{"formula": "two-atom system of uncharged Ge and Xe in free space", "case": "lowest electronic state found, unrestricted calculation", "xc": "scalar-relativistic PBE0", "remark": "unlike r2SCAN's", "net number of unpaired spins at a separation of 0.35 Å": 2, "net number of unpaired spins at a separation of 0.4 Å": 2}
{"formula": "non-crystalline In-Ga oxide of metal composition In:Ga = 1:1", "case": "Ga atom (neighbours O at 1.89, 1.92, 1.96, 2.03 and 2.06 Å; nearest metal In at 3.09 Å; 2.54 Å from the defect) at interstitial H (charge +1; as a hydroxyl; nearest metals Ga at 2.5 Å, Ga at 2.7 Å, In at 2.7 Å, In at 2.7 Å and Ga at 2.8 Å)", "xc": "HSE06 on r2SCAN geometries", "remark": "such values missed their lab check; a learned potential made the glass", "⁷¹Ga quadrupolar coupling constant C_Q [MHz]": -9.0, "quadrupolar asymmetry parameter η_Q": 0.49}
{"formula": "an isolated pair of neutral Be and Ba atoms", "case": "lowest electronic state found, relative to the separate atoms", "xc": "scalar-relativistic Hartree-Fock", "remark": "not checked against measurements", "interatomic potential at 0.9 Å [eV]": 89.12, "interatomic potential at 1 Å [eV]": 62.44, "interatomic potential at 1.1 Å [eV]": 43.82, "interatomic potential at 1.2 Å [eV]": 30.65, "interatomic potential at 1.3 Å [eV]": 21.48, "interatomic potential at 1.4 Å [eV]": 15.18}
{"formula": "gaseous Si(NCO)(NMe2)3", "xc": "PBE0-D3(BJ)", "μ [D]": 3.10, "HOMO energy level [eV]": -6.34, "theoretical ΔE_HOMO-LUMO [eV]": 5.99, "zero-point energy (ZPE) [kJ mol⁻¹]": 691.7, "standard entropy S° at 298 K [J/(mol K)]": 563, "harmonic frequency of the strongest IR band [cm⁻¹]": 2394}